crystal & symmetry & method & mean P-site bond distance (CN = 3) [angstrom] \\
\hline
Na2TaNbP4 & C2/m, no. 12 & PBE & 2.539 \\
Ge3Si3P8 & C2, no. 5 & PBEsol & 2.310 \\
InP2N3 & Cm, no. 8 & PBE & 1.680 \\
SiGeP2O & P21 & r2SCAN & 2.281 \\
Sn2GeP4 & P21/m, no. 11 & r2SCAN & 2.474 \\